Simulation summary

| crystal | system | method | remark | result |
|---|---|---|---|---|
| F-terminated amorphous HfO2 (6.7 F nm⁻²) | Cl atom (bonded to Zr, and to Hf of the surface; one of 2 alike) of intact adsorbed ZrCl4, 0.84 nm⁻² coverage | PBEsol ΔSCF on r2SCAN+rVV10 geometries | its lab check passed, but had no case like this; one small patch, and a learned potential made the glass; the surface is metastable, as it has a lower form; a bond of the surface opens | Cl 2p3/2 BE (vs. E_vac of the adsorbate-free surface, one-point calibration to experiment) 204.88 eV |
| gaseous InCl(hmds) | name: (bis(trimethylsilyl)amido)chloroindium | ωB97M-V//ωB97X-D3(BJ) | not checked against measurements | EA_ad 2.97 eV |